Calculated properties

copper aluminum diselenide (space group R3m, rhombohedral) was studied in DFT (r2SCAN), where its bulk-to-shear modulus ratio equals 2.36, its longitudinal sound velocity v_L equals 4.56 km s⁻¹, its v_t equals 2.37 km s⁻¹, its average sound velocity equals 2.65 km s⁻¹, its Debye characteristic temperature equals 283 K and its amorphous limit of the lattice thermal conductivity equals 0.66 W/(m K).
Within DFT (r2SCAN), Li₂RhGe₂ (lithium rhodium germanide) (space group R3̄m, rhombohedral) is found to have an ε_2 at 0.5 eV excluding the intraband (Drude) term of 14, an ε_2 at 0.75 eV excluding the intraband (Drude) term of 10, an ε_2 at 1 eV excluding the intraband (Drude) term of 9.9, an ε_2 at 1.25 eV excluding the intraband (Drude) term of 11, an ε_2 at 1.5 eV excluding the intraband (Drude) term of 16 and an ε_2 at 2 eV excluding the intraband (Drude) term of 18.
ordered Rh₂As₀.₈P₀.₂ (space group R3̄m, rhombohedral) was studied in DFT (r2SCAN), where its average Bader volume of Rh equals 16.1 Å^3, its average Bader volume of As equals 13.2 Å^3 and its average Bader volume of P equals 11.9 Å^3.
Pd6Pt2Sn (space group C2/m) was studied in DFT (r2SCAN), where its average Bader charge of Pd equals -0.06 e, its average Bader charge of Pt equals -0.35 e and its average Bader charge of Sn equals 1.07 e.
magnesium selenate (space group Pnma, orthorhombic) was studied in hybrid DFT (HSE06), where its calculated E_g^dir equals 5.72 eV and its calculated electronic band gap E_g with SOC included equals 5.63 eV.
the Ag-Ga-Al compound Ag₃GaAl₂ (space group P2₁/m, monoclinic) was studied in DFT (r2SCAN), where its ε_2 at 0.5 eV excluding the intraband (Drude) term equals 117, its ε_2 at 0.75 eV excluding the intraband (Drude) term equals 88, its ε_2 at 1 eV excluding the intraband (Drude) term equals 53, its ε_2 at 1.25 eV excluding the intraband (Drude) term equals 38, its ε_2 at 1.5 eV excluding the intraband (Drude) term equals 32 and its ε_2 at 2 eV excluding the intraband (Drude) term equals 29.
Within r2SCAN+rVV10, Ba₃EuBr₈ (barium europium bromide) (space group I4/mmm, tetragonal) is found to have a heat of formation of -2.47 eV atom⁻¹.
the La-Mn-Ga compound La₂MnGa₆ (space group Fm3̄m, cubic) was studied in DFT (r2SCAN), where its site-resolved magnetic moment (La) equals -0.05 μB, its site-resolved magnetic moment (Mn) equals 3.44 μB and its site-resolved magnetic moment (Ga) equals -0.05 μB.
EuThGe₂O₇ (space group C2, monoclinic) was studied in DFT (r2SCAN), where its electron occupation of the 5f subshell per thorium atom equals 0.6, its normalized first moment of the occupied Th 5f projected density of states about E_F equals -5.91 eV, its electron occupation of the 4s subshell per germanium atom equals 0.5, its normalized first moment of the occupied Ge 4s projected density of states about E_F equals -10.99 eV, its electron occupation of the 4p subshell per germanium atom equals 1.0 and its normalized first moment of the occupied Ge 4p projected density of states about E_F equals -8.00 eV.
the V-Ni-Ru compound V₄NiRu₅ (space group P4/mmm, tetragonal) was studied in DFT (r2SCAN), where its net magnetic moment μ equals 0.07 Bohr magnetons per atom.
Within DFT (r2SCAN), the Ti-Ni-In compound Ti₃Ni₂In₃ (space group P6̄2m, hexagonal) is found to have a shear modulus G of 63.4 GPa, a Young's modulus (Y) of 162 GPa, a Poisson's ratio of 0.28, a D_calc of 7.52 g/cm3, a B of 123 GPa and an A^U of 0.09.
Within DFT (r2SCAN), CuSbSe (space group Pnma, orthorhombic) is found to have a C11 of 103 GPa, a C12 of 27.1 GPa, a C13 of 47.3 GPa, a C22 of 97.5 GPa, a C23 of 46.0 GPa and a C33 of 80.2 GPa.